First-principles data

crystal & symmetry & system & theory & remark & result \\
\hline
Sr2ScNbO6 & P4/mmm & - & MACE-MPA-0+D3(BJ) (machine-learned potential) & - & ΔH$_f$ -3.26 eV atom⁻¹ \\
Sc$_2$BN$_3$ & P6$_3$mc, #186 & - & PET-OMat-S (machine-learned potential) & - & atomic volume 12.0 Å^3/atom \\
Ba$_4$Zr$_3$SnO$_{12}$ & P4/mmm, #123 & under biaxial strain of -1% in the (001) plane & r2SCAN & without LO-TO splitting & highest optical phonon frequency at Γ 706 cm-1 \\
ZrTiGe4O12 & C2 & +1.2% shear strain between [001] and [010] & PBE & - & mean nearest-neighbour distance 1.792 angstrom; largest Ge–ligand distance in the first coordination shell 1.806 angstrom \\
Co$_2$PtPd & Pmmm, #47 & under biaxial strain of +0.75% in the (001) plane & PBEsol & - & a 2.659 angstrom; cell length b 3.698 angstrom; cell parameter along the c axis 5.256 angstrom; mass density 13.47 g/cm³; mean nearest-neighbour distance 2.613 angstrom; minimum distance from Pd to its nearest neighbors 2.628 angstrom \\
RbMg$_4$LaAs$_4$ & P2/m, #10 & - & MACE-MPA-0 (machine-learned potential) & - & lowest Γ-point phonon frequency excluding acoustic modes (imaginary reported as negative) 60.16 cm-1 \\
YGa2N3 & P-3m1 & - & PET-MAD-S 1.6 (machine-learned potential) & - & c$_{44}$ 92.50 GPa; Poisson's ratio from the Hill-averaged bulk and shear moduli 0.303; longitudinal acoustic velocity (polycrystalline average) 7.047 km/s; S-wave velocity of the polycrystalline material 3.749 km/s; elastic Debye temperature θ$_D$ 560.0 K \\
Mn3NiN & Pm-3m & +1.5% uniaxial strain along [001] & PBEsol & doubtful & near-Fermi-level density of states (DOS, window half-width ≈ 0.2 eV) 0.995 states/eV per atom \\